- Ca₅Cu₂Ga [I4/mcm]: r²SCAN electron phonon coupling lambda 0.31, three lowest branches share of lambda 24 %, superconducting temperature 0.00 K, superconducting temperature anisotropic 0.00 K, Sommerfeld coefficient with phonon enhancement 15 mJ/(K² mol of formula units), states of both spins at Fermi level 0.60 per eV per atom
- MnInAlSe4 [I-4]: r2SCAN+rVV10 isochoric specific heat at 298 K 0.317 J/(g K)
- wurtz-kesterite copper zinc silicon sulfide, at 600 kelvin: r²SCAN median free path (heat carriers) 75 nm, median speed (heat carriers) 2.8 km/s, median lifetime (heat carriers) 20 ps
- rock salt strontium polonide, hole carriers: r2SCAN + spin-orbit coupling highest power factor over relaxation time (300 K) 4.4 ×10¹⁰ W/(m K² s), highest power factor over relaxation time (600 K) 12 ×10¹⁰ W/(m K² s), highest power factor over relaxation time (900 K) 21 ×10¹⁰ W/(m K² s)
- Nd₃GaO₆ [Cmc2₁], at 600 kelvin: r²SCAN cubic forces at classical thermal displacements percent of harmonic 24, four phonon percent of heat carrying phonons scattering 9, tunnelling percent of conductivity 21
- NiAlCrO₄ [P4₁22]: r2SCAN+U mean on site force constant (Ni) 231 N/m, mean on site force constant (Al) 377 N/m, mean on site force constant (Cr) 387 N/m, mean on site force constant (O) 257 N/m
- SrSnV2O8 [C2/c], at 300 K: r²SCAN lattice thermal conductivity 1.8 W/(m K), isotopically pure lattice thermal conductivity 1.8 W/(m K), lattice thermal conductivity in 100 nm grains 1.5 W/(m K), lattice thermal diffusivity 0.88 mm²/s, isochoric heat capacity 2.06 MJ/(m³ K), heat capacity weighted anharmonic linewidth percent of frequency 3.3
- BaNbO₃ [P6₃/mmc], conduction electrons: r2SCAN + spin-orbit coupling (remark: The undoped crystal's own electrons and holes change the coefficient by 10 μV/K or more up to 10¹⁹ per cm³ at 300 K, up to 10²⁰ at 600 K and up to 10²¹ at 900 K, and the second set's often at heavier doping and lower temperature too. Those values, of which some even have their sign reversed, hang on the gap, and on giving electrons and holes the same relaxation time. r2SCAN usually makes a gap too narrow. HSE06 gives these bands a gap of 0.84 eV) Seebeck coefficient at 600 K (doping 1e+18 per cm³) 52 μV/K, Seebeck coefficient at 600 K (doping 1e+19 per cm³) 36 μV/K, Seebeck coefficient at 600 K (doping 1e+20 per cm³) -106 μV/K, Seebeck coefficient at 600 K (doping 1e+21 per cm³) -109 μV/K
- cesium hexafluoroarsenate (CsAsF₆) [R3̄], conduction electrons: HSE06 + spin-orbit coupling Seebeck coefficient at 300 K (doping 1e+18 per cm³) -462 μV/K, Seebeck coefficient at 300 K (doping 1e+19 per cm³) -268 μV/K, Seebeck coefficient at 300 K (doping 1e+20 per cm³) -102 μV/K, Seebeck coefficient at 300 K (doping 1e+21 per cm³) -24 μV/K
- Tb2Ni2Al [Immm]: r²SCAN resistivity at 300 K (a) 20 μΩ cm, resistivity at 300 K (b) 53 μΩ cm, resistivity at 300 K (c) 33 μΩ cm
- Ca(N₃)₂·2H₂O [P2₁/c]: r2SCAN+rVV10 rms displacement at 298 K (Ca, a) 0.092 Å, rms displacement at 298 K (Ca, b) 0.100 Å, rms displacement at 298 K (Ca, c) 0.114 Å, rms displacement at 298 K (O, a) 0.109 Å, rms displacement at 298 K (O, b) 0.122 Å, rms displacement at 298 K (O, c) 0.123 Å
- CuMg₂TeO₆ [P1]: r2SCAN and HSE06 largest longitudinal e 1.15 C/m², largest longitudinal d 15.8 pC/N, largest shear d 22.7 pC/N, size of hydrostatic d 6.2 pC/N, largest longitudinal g 135 mV m/N, largest thickness coupling k2 8.7 %